Calculated properties

According to DFT (PBEsol), Co4Pt (space group I4/m, tetragonal) has a magnetic moment of 1.39 μB/atom. At the MVS level, LiSeSmTe (space group R3m, rhombohedral) (1/1 SL) shows a magnetic moment of 1.27 μB/atom. According to rev-vdW-DF2, HfTiI5Br (space group Amm2) (2 + 2 superlattice) (remark: doubtful: the k-mesh, or the interpolation on it, may be too coarse) has a magnetic moment of 0.06 μB/atom. At the DFT (LDA) level, MgZrCo2Ni2 (space group Imm2) (1 + 1 superlattice) shows a magnetic moment of 0.19 μB/atom.